Simulation summary

Task: estimate the PBEsol result for TiNH (F-43m) (+3% shear strain between [001] and [110]).
Answer: min. optical phonon freq. at Γ (imag. as negative) 179.0 cm⁻¹

Task: estimate the r²SCAN+D3(BJ) result for SiCl3 (R-3) (external pressure of 4 GPa).
Answer: min. optical phonon freq. at Γ (imag. as negative) 59.18 cm⁻¹

Task: estimate the r2SCAN result for ordered RbIBr0.5Cl0.5 (Cm) (+2.25% shear deformation between [001] and [010]).
Answer: min. optical phonon freq. at Γ (imag. as negative) 23.36 cm⁻¹, mean electronic dielectric constant ε∞ 3.151 and n_avg (long-wavelength limit, mean over directions) 1.775

Q: What does PBEsol give for SrAgIn (Imm2) (-2.25% biaxial (001) strain at constant perpendicular cell length)?
A: The min. optical phonon freq. at Γ (imag. as negative) is 70.04 cm⁻¹.

Q: What does r2SCAN give for Cs2K3NaH4F2 (C2)?
A: The min. optical phonon freq. at Γ (imag. as negative) is -42.78 cm⁻¹, the mean electronic dielectric constant ε∞ is 2.476 and the n_avg (long-wavelength limit, mean over directions) is 1.573.

Q: What does r2SCAN give for Co2Sn3Pb (Fmm2) (external pressure of 4 GPa)?
A: The min. optical phonon freq. at Γ (imag. as negative) is 95.94 cm⁻¹.

Q: What does PBEsol give for ordered Ga0.4Al0.6As (Cm) (-2.4% [100] uniaxial strain)?
A: The min. optical phonon freq. at Γ (imag. as negative) is 68.20 cm⁻¹.

Task: estimate the PBEsol result for ordered Cd0.2Mg0.8S0.2Se0.8 (Imm2).
Answer: min. optical phonon freq. at Γ (imag. as negative) 40.72 cm⁻¹, mean electronic dielectric constant ε∞ 5.093, direction-averaged lattice contribution to the thermal conductivity at room temperature 5.496 W/m·K, average lattice thermal conductivity of the isotopically pure crystal at room temperature 5.690 W/m·K and n_avg (long-wavelength limit, mean over directions) 2.257

Task: estimate the PBEsol result for ZnZrF6 (R-3) (uniaxially strained by +1.6% along [0001], zero transverse strain).
Answer: min. optical phonon freq. at Γ (imag. as negative) 30.02 cm⁻¹, mean electronic dielectric constant ε∞ 2.223, n_avg (long-wavelength limit, mean over directions) 1.491 and signed birefringence (nε − nω) 0.006

Q: What does rVV10 give for beta-V2O5 (biaxially strained by +1.2% in the (001) plane)?
A: The min. optical phonon freq. at Γ (imag. as negative) is 85.83 cm⁻¹.

Q: What does PBEsol give for Ti2AgCuAl2 (P-6m2)?
A: The min. optical phonon freq. at Γ (imag. as negative) is 93.96 cm⁻¹, the ab-plane electron-phonon resistivity at room temperature is 115.4 μΩ-cm, the c-axis resistivity due to electron-phonon scattering at room temperature is 20.93 μΩ-cm, the total EPC strength λ is 0.527 and the electronic mean free path ℓ at room temperature is 2.402 nm.

Task: estimate the PET-OMat-S (machine-learned potential) result for Mo2RuCu (Fm-3m).
Answer: min. optical phonon freq. at Γ (imag. as negative) -96.94 cm⁻¹

Task: estimate the r2SCAN result for Ge5Si3 (R3m).
Answer: min. optical phonon freq. at Γ (imag. as negative) 62.68 cm⁻¹

Task: estimate the SevenNet-0 (machine-learned potential) result for CsLuInF7 (Amm2).
Answer: min. optical phonon freq. at Γ (imag. as negative) 52.36 cm⁻¹

Q: What does PBEsol give for Sc4SiSe3 (I4/mmm)?
A: The min. optical phonon freq. at Γ (imag. as negative) is 95.11 cm⁻¹.

Q: What does PBEsol give for ordered Ba0.5Sr0.5SO4 (R-3) (keeping the BaSrSe2O8 lattice)?
A: The min. optical phonon freq. at Γ (imag. as negative) is 37.25 cm⁻¹, the mean electronic dielectric constant ε∞ is 2.651, the n_avg (long-wavelength limit, mean over directions) is 1.628 and the signed birefringence (nε − nω) is -0.030.

Task: estimate the sX-LDA result for RbHI2 (I4/mcm) (on the lattice of CsHI2).
Answer: min. optical phonon freq. at Γ (imag. as negative) 24.49 cm⁻¹

Task: estimate the PBEsol result for SrHfO3 (Cmcm) (biaxially strained by +3% in the (010) plane).
Answer: min. optical phonon freq. at Γ (imag. as negative) -88.43 cm⁻¹, mean electronic dielectric constant ε∞ 4.475 and n_avg (long-wavelength limit, mean over directions) 2.115

Task: estimate the r2SCAN result for HfNi2Si2 (I4/mmm) (on the lattice of TiNi2Si2).
Answer: min. optical phonon freq. at Γ (imag. as negative) 149.7 cm⁻¹

Task: estimate the r²SCAN+D3(BJ) result for CdF2 (P3m1).
Answer: min. optical phonon freq. at Γ (imag. as negative) 44.03 cm⁻¹

Task: estimate the PET-OMat-S (machine-learned potential) result for Pt2Ge3S2Se3 (R3m) (external pressure of 0.5 GPa).
Answer: min. optical phonon freq. at Γ (imag. as negative) -87.30 cm⁻¹

Task: estimate the r2SCAN result for SrAgPO4 (I-4).
Answer: min. optical phonon freq. at Γ (imag. as negative) 36.19 cm⁻¹, mean electronic dielectric constant ε∞ 2.624, n_avg (long-wavelength limit, mean over directions) 1.620 and signed birefringence (nε − nω) -0.022

Task: estimate the MACE-MPA-0 (machine-learned potential) result for MoSi2-type Au2Al (biaxially strained by +1% in the (001) plane).
Answer: min. optical phonon freq. at Γ (imag. as negative) 86.26 cm⁻¹

Q: What does HSE06 give for ordered Sn0.25Si0.75 (Imm2) (+0.8% [001] uniaxial strain)?
A: The min. optical phonon freq. at Γ (imag. as negative) is 51.40 cm⁻¹.

Q: What does PBEsol+U give for TbSBr (P4/nmm)?
A: The min. optical phonon freq. at Γ (imag. as negative) is 13.67 cm⁻¹.

Q: What does MACE-MPA-0 (machine-learned potential) give for Ga7P2N4Sb (R3m)?
A: The min. optical phonon freq. at Γ (imag. as negative) is 21.05 cm⁻¹.

Q: What does PBEsol give for CaZr2Ir2 (I4/mmm) (biaxially strained by -3% in the (001) plane)?
A: The min. optical phonon freq. at Γ (imag. as negative) is 98.41 cm⁻¹.

Q: What does HSE06 give for Ti2ZnIn (P4/mmm)?
A: The min. optical phonon freq. at Γ (imag. as negative) is 139.2 cm⁻¹.

Task: estimate the PET-OMat-S (machine-learned potential) result for WAu4 (R-3m).
Answer: min. optical phonon freq. at Γ (imag. as negative) 29.67 cm⁻¹

Task: estimate the r2SCAN result for KGaH4 (F-43m).
Answer: min. optical phonon freq. at Γ (imag. as negative) -190.0 cm⁻¹, mean electronic dielectric constant ε∞ 2.599, n_avg (long-wavelength limit, mean over directions) 1.612 and signed birefringence (nε − nω) 0.000

Task: estimate the r2SCAN result for infinite-layer CaCuO2 (biaxially strained by +3% in the (100) plane) (remark: doubtful).
Answer: min. optical phonon freq. at Γ (imag. as negative) 67.76 cm⁻¹

Q: What does HSE06 give for CdInAlTe4 (I-4) (keeping the ZnInAlTe4 lattice)?
A: The min. optical phonon freq. at Γ (imag. as negative) is 50.90 cm⁻¹.